Calculated properties

Task: estimate the r²SCAN result for an O atom (bonded to 1 Ga and 2 Zn; 2.74 Å from the defect) at interstitial H (charge +1; as a hydroxyl; nearest metals Ga at 2.4 Å, Zn at 2.5 Å, Ga at 2.6 Å, Zn at 3.1 Å and Zn at 3.1 Å) in amorphous gallium zinc oxide with an atomic Ga:Zn ratio of 1:1 (remark: not checked against measurements; a learned potential made the glass; includes a lasting rearrangement of the glass; without the cell's charged background, about 0.2 eV higher per unit of positive charge; with the core hole its sign may differ).
Answer: initial-state O 1s core-level shift (CLS) from the mean O binding energy in the defect-free film -0.32 eV and O 1s binding energy shift without final-state effects, relative to the same atom in the absence of the defect 0.01 eV

Q: What does DD-PBE0 on HSE06 geometries give for La on Hf's site next to Sc on Hf's site in monoclinic HfO2 in P21/c (charge -1, spin 1/2, about C1 symmetry) (remark: this charge is never the stable one)?
A: The total spin-up minus spin-down population of the Hf atoms is -0.02 electrons, the total spin-up minus spin-down population of the La atoms is 0.03 electrons, the total spin-up minus spin-down population of the O atoms is 1.00 electrons and the total spin-up minus spin-down population of the Sc atoms is -0.01 electrons.

Q: What does rev-vdW-DF2 give for splitting of surface-bound Rh(CF$_3$C(O)CC(CF$_3$)O)(CO)$_2$ into surface-bound Rh(CO)$_2$ and CF$_3$C(O)CC(CF$_3$)O on rhodium(111) (remark: the saddle has no imaginary mode on a rigid slab; the barrier may be far too high, as the path may not begin at the reactant's lowest pose)?
A: The Rh–O distance in the transition state, breaking bond is 2.31 angstrom.

Q: What does harmonic transition-state theory on r²SCAN+rVV10//rev-vdW-DF2 give for decomposition of adsorbed SiCl$_2$N(CH$_3$)$_2$ to adsorbed N(CH$_3$)$_2$ and adsorbed SiCl$_2$ on Co/Si-terminated CoSi$_2$(110) (remark: the same calculation in rev-vdW-DF2 missed its lab check on barriers)?
A: The log10(k$_f$/s⁻¹) at 200 °C is 5.9, the log10(k$_f$/s⁻¹) at 300 °C is 7.2, the log10(k$_f$/s⁻¹) at 400 °C is 8.1 and the log10 of the reverse rate constant in s⁻¹ at 300 °C, per site at unit coverages is 5.7.

Task: estimate the r²SCAN result for an O atom (neighbours Ga at 1.85 Å (which has 4 O), In at 2.14 Å (6 O), In at 2.26 Å (6 O); 2.76 Å from the defect) at an O vacancy with one H 2.8 Å away (charge 0; as H on metal; the missing O was bonded to 2 In and 1 Ga; the metals nearest to the vacant site are Ga at 1.8 Å, Ga at 2.3 Å, In at 2.4 Å, Zn at 2.5 Å and In at 2.9 Å) in amorphous InGaZnO_x (In/Ga/Zn molar ratio 4/2/3) (remark: a learned potential made the glass; it may ionize in a larger cell; this form is never the stable one in HSE06).
Answer: s-like net spin within the atom's PAW radius 0.004 electrons and atomic p spin population (PAW sphere) 0.032 electrons

Q: What does r²SCAN give for a Zn atom (bonded to 3 O and 1 H; to 4 O without the defect; 2.00 Å from the defect) at an O vacancy holding one H (charge +1; as H on metal; the missing O was bonded to 4 Zn; nearest metals Zn at 1.8 Å, Zn at 1.8 Å, Zn at 2.0 Å, Zn at 2.4 Å and Zn at 3.1 Å) in amorphous indium zinc oxide with an atomic In:Zn ratio of 1:2 (remark: not checked against measurements; a learned potential made the glass; without the cell's charged background, about 0.2 eV higher per unit of positive charge; with the core hole its sign may differ)?
A: The initial-state Zn 1s core-level shift (CLS) from the mean Zn binding energy in the defect-free film is 1.02 eV and the Zn 1s binding energy shift without final-state effects, relative to the same atom in the absence of the defect is 0.94 eV.

Q: What does r²SCAN give for an In atom (bonded to 6 O; 3.89 Å from the defect) at interstitial H (charge -1; as a hydroxyl; nearest metals Ga at 2.5 Å, In at 2.7 Å, In at 2.9 Å, In at 2.9 Å and In at 2.9 Å) in amorphous In-Ga-Zn oxide (In:Ga:Zn = 10:1:1) (remark: such values missed their lab check, which had only other elements; a learned potential made the glass; metals trap two of the electrons, and in HSE06 such forms are almost never as stable as charge +1)?
A: The ¹¹⁵In C_Q is -152 MHz and the EFG tensor asymmetry is 0.78.

Q: What does r²SCAN on HSE06 geometries give for a Co$_\text{Ti}$ center in rutile titania (charge -1, spin 2, about D2h symmetry, nucleus: Ti with 6 O at 1.94 to 1.99 Å, 3.55 Å from the atom with the most spin, mean of 4 alike) (remark: not checked against measurements; the ground state is unsure)?
A: The e²qQ/h of ⁴⁷Ti is -18.7 MHz.

Task: estimate the PBEsol result for the band of the O-H stretch of hydrogen-bonded OH bonded to Si (one mode per cell) at the reacting site after the step O-H* + HfCl4 → O-HfCl3* + HCl on OH–Si(111) with one OH on every atop site (1.2 nm² per periodic cell) (remark: an idealized termination; the product may have lower forms).
Answer: mean length of the bonds involved in the stretch 0.990 angstrom

Q: What does r²SCAN+rVV10 give for the reaction NH2N(CH3)2(g) → NH2* + N(CH3)2* (dissociative adsorption; NH2 goes to the In rest atom and N(CH3)2 to the In adatom) at an adatom and the nearest rest atom (bare In and bare In) on clean InN(0001)-2×2 with In adatoms (1.30 nm² cell) (remark: its electronic state is in doubt)?
A: The TS bond distance N-In, shorter of the two bonds formed in the reaction is 2.24 angstrom, the TS bond distance N-In, longer of the two bonds formed in the reaction is 2.27 angstrom, the TS bond length of the N–N bond that is cleaved is 1.90 angstrom and the minimum possible magnitude of the imaginary frequency at the saddle point is 717 cm^-1.

Task: estimate the DD-r²SCAN result for the (Mg$_\text{Zn}$–V$_\text{Zn}$) defect complex in monoclinic IGZO (InGaZnO$_4$) in #10 (cation-ordered structure, total magnetic moment 1 μB for q = -1 and 0 μB for q = -2) (remark: one charge is never the lowest (negative U)).
Answer: mass-weighted lattice relaxation ΔQ between the -1 and -2 charge states 4.02 amu^½ Å and maximum atomic displacement between charge states -1 and -2 0.28 angstrom

Task: estimate the r²SCAN+rVV10 result for a surface Ga atom (bonded to H and 3 N; 0.1 Å above the adsorbate-free surface's top heavy atom; one of 2 alike) beside reacted trisilylamine (split into H7NSi3 (on N) and 2 × H (on Ga)) on bare GaN(10-10) (coverage 1.01 per nm²) (remark: other products may be lower).
Answer: gallium–hydrogen bond length 1.55 angstrom, shortest Ga-N bond distance 1.94 angstrom and Ga-N bond length (max) 2.05 angstrom

Task: estimate the HSE06 result for vanadium substituting for La in hexagonal lanthana in #164 (net spin moment: 1 μB for charge +1, 2 μB for charge 0) (remark: the host also self-traps holes; such barriers missed their lab check, and real ones can be far lower).
Answer: E$_b$ (Marcus), hole capture, q = 0 0.46 eV

Q: What does HSE06 give for the (Ge$_\text{Zr}$–N$_\text{O}$) defect complex in monoclinic zirconium dioxide in #14 (charge 0, spin 1/2, on the O site with 3 Zr at a mean 2.09 Å, about C1 symmetry, nucleus: O with 1 Ge at 1.86 Å and 2 Zr at 2.07 to 2.18 Å, 2.73 Å from the atom with the most spin) (remark: this charge is never the stable one)?
A: The ¹⁷O A-tensor eigenvalue of smallest magnitude is -2.52 MHz, the ¹⁷O principal hyperfine coupling constant (middle by magnitude) is -2.89 MHz, the ¹⁷O principal hyperfine coupling constant (largest in magnitude) is -11.9 MHz and the core correction A$_{1c}$ to the ¹⁷O Fermi-contact hyperfine coupling is 2.07 MHz.

Task: estimate the r²SCAN+rVV10 result for a Ru$_\text{Sb}$ center in orthorhombic antimony triselenide in #62 (4c site, 5-fold coordinated by selenium, average site–Se distance 2.84 Å) (remark: this charge state isn't settled).
Answer: shortest Ru–Se separation, defect charge -1 2.37 angstrom, ruthenium displacement from the lattice site in the -1 charge state 0.28 angstrom, shortest Ru–Se separation, defect charge -2 2.47 angstrom and ruthenium displacement from the lattice site in the -2 charge state 0.38 angstrom

Q: What does HSE06 on r²SCAN geometries give for an O atom (bonded to 2 Ga and 1 Zn; 2.80 Å from the defect) at an O vacancy (charge +2; the missing O was bonded to 3 Ga and 1 Zn; nearest metals Ga at 2.4 Å, Ga at 2.4 Å, Ga at 2.5 Å, Zn at 2.7 Å and Zn at 3.0 Å) in amorphous gallium zinc oxide with an atomic Ga:Zn ratio of 2:1 (remark: such values missed their lab check; a learned potential made the glass; includes a lasting rearrangement of the glass)?
A: The ¹⁷O C_Q is 7.20 MHz.

Task: estimate the optB88-vdW//rev-vdW-DF2 result for the reaction Ni(Me-amd)2(g) + Al(CH3)3(g) → NiAl(s) + CH3NC(CH3)NCH2(g) + CH3CHNCH3(g) + 3/2 C2H4(g) + HCN(g) + 5/2 H2(g) (Me-amd: N,N'-dimethylacetamidinate) (remark: this method missed its lab check, putting depositions too far uphill).
Answer: electronic energy of reaction 2.66 eV, Gibbs free energy of reaction at 200 °C and 1 bar partial pressure of each gas -1.02 eV, Gibbs free energy of reaction at 300 °C and 1 bar partial pressure of each gas -1.65 eV and Gibbs free energy of reaction at 400 °C and 1 bar partial pressure of each gas -2.29 eV

Q: What does r²SCAN give for vanadium substituting for Ga in beta-gallium(III) oxide (on Ga bonded to 4 O at 1.84 Å on average, magnetization 0 μB per cell at charge +2 and 1 μB per cell at charge +1, not the lowest-energy form at charge +1) (remark: the host also self-traps holes; such barriers missed their lab check, and real ones can be far lower)?
A: The classical barrier to hole trapping by the defect in charge state +1, from configuration-coordinate curves is 0.03 eV and the E$_b$ (Marcus), hole capture, q = +1 is 0.02 eV.

Q: What does r²SCAN on r²SCAN+rVV10 geometries give for an N atom (in a molecule with no bond to the surface; bonded to H, N and C; accepting an H bond from O, donating an H bond to O) of intact adsorbed MeNHNH2 on α-cristobalite SiO$_2$(101) slab with single (Q3) silanols at a coverage of 4.9 nm⁻² (surface coverage 0.61 nm⁻²)?
A: The ground-state Bader charge of N is -0.80 e, the Q$_{Bader}$ of N (final state, incl. core-hole charge) is -0.89 e and the number of electrons gained by the adsorbate on core-hole formation from Bader analysis, which overestimates the charge transfer is 0.14.

Q: What does ωB97X-D3(BJ) give for the transition state for the gas-phase abstraction reaction TiF$_4$ + GeH$_3$ → TiF$_3$ + GeH$_3$F (doublet reaction channel)?
A: The magnitude of the imaginary wavenumber is 218 cm^-1, the r_Ti–Ge (extra reactant–reactant bond) is 2.74 angstrom, the Ti-Ge Mayer bond order (extra bond between the reactants) is 0.52, the sum of Hirshfeld atomic charges Σq over the fragment from reactant 1 is -0.29 e and the net spin population on the first reactant fragment is 0.60.

Q: What does PBEsol give for a 2-atom Pd cluster on θ-TaN(0001) with a full layer of NH in the sites of the next N (best structure from the search, no reaction with the substrate) (remark: the same calculation in r2SCAN+rVV10 missed its lab check; rests on an intact structure that is metastable against reacting with the surface; the flat form may be barely stable, or a saddle; an idealized termination; the flat form isn't level)?
A: The energy released per atom when isolated adatoms aggregate into the cluster (positive if exothermic) is 0.41 eV, the adatom detachment energy (one atom, final state an isolated adatom) is 0.83 eV, the E$_{form}$ per atom (vs. bulk metal) is 2.72 eV and the per-atom atomisation energy of the adsorbed cluster into gas-phase atoms, leaving the clean slab is 1.72 eV.

Q: What does RPBE//rev-vdW-DF2 give for IrCp(CO)2 adsorbed on Ir(111) precovered with 1.9 (Cp) per nm² (1.61 nm² cell) (remark: the same calculation in rev-vdW-DF2 missed its lab check on clean surfaces; an adsorbate's ring lies on the surface, and has nearly left its metal; the layer has a lower arrangement that the search missed)?
A: The ΔE$_{ads}$ (negative for stable adsorption) is -0.25 eV and the coverage-induced change in adsorption energy from the clean surface (positive if weaker) is 1.12 eV.

Q: What does G0W0@ωB97X-D3(BJ)//ωB97X-D3(BJ) give for gaseous NiCl(NH2) (name: amidochloronickel) (remark: not checked against measurements)?
A: The IE of occupied level 7, numbered from the top with degenerate levels merged is 11.2 eV, the IE of occupied level 8, numbered from the top with degenerate levels merged is 11.6 eV, the IE of occupied level 9, numbered from the top with degenerate levels merged is 11.7 eV, the IE of occupied level 10, numbered from the top with degenerate levels merged is 12.2 eV, the IE of occupied level 11, numbered from the top with degenerate levels merged is 12.4 eV and the IE of occupied level 12, numbered from the top with degenerate levels merged is 12.6 eV.

Task: estimate the rev-vdW-DF2 result for the reaction HfNBr* → HfBr* + N* on Hf/N-terminated HfN(100).
Answer: Hf–N distance in the transition state, breaking bond 3.02 angstrom, magnitude of the TS imaginary frequency with the slab atoms held fixed 70 cm^-1, q$_{ads}$(TS), net Bader charge -1.17 e and change in forward activation energy on including zero-point energy -0.03 eV